## Sn3O4 (C2/m)
r2SCAN+rVV10 results
density: 6.17 g/cc
energy relative to competing phases: 83 meV/atom
cohesive energy: 4.70 eV/atom

## MoFe2B2 (Pmc21)
a learned potential, Reuss's bound at 300 K, on a structure that the potential relaxed and DFT didn't results
Reuss bulk modulus at room temperature from a machine-learning interatomic potential: 242.7 GPa

## CsCd2Sb2 (I4/mmm)
r2SCAN+rVV10 results
calculated band-gap energy: 0.0 eV

## Na2TiBr6 (P-31m)
r2SCAN meta-GGA results
enthalpy of formation: -1.5 eV/atom

## CsAu2F7 (C2)
r2SCAN meta-GGA results
density: 5.33 g/cc
cohesive energy: 2.98 eV/atom

## RhTaO4 (I41md)
r2SCAN meta-GGA results
incompressibility: 249 GPa

## Ca2AuSiI (R3m)
r2SCAN meta-GGA results
density: 5.26 g/cc
energy relative to competing phases: -28 meV/atom
cohesive energy: 3.81 eV/atom
density of states at the Fermi level: 0.25 per eV per atom

## BiAlWO6 (P3)
r2SCAN meta-GGA results
density: 7.60 g/cc
energy relative to competing phases: 31 meV/atom
cohesive energy: 5.76 eV/atom

## NaGeBr3 (R-3)
r2SCAN+rVV10 results
density: 3.66 g/cc
energy relative to competing phases: 27 meV/atom
cohesive energy: 2.96 eV/atom

## Cs2HfSeS2 (Cmcm)
r2SCAN+rVV10 results
calculated minimum direct energy gap: 2.23 eV

## ordered PdHg0.5Zn0.5 (I4/mmm)
DFT (PBEsol) results
enthalpy of formation: -0.4 eV/atom

## ZrCl (P-3m1)
r2SCAN, from the optical spectrum results
Drude plasma frequency: 2.35 eV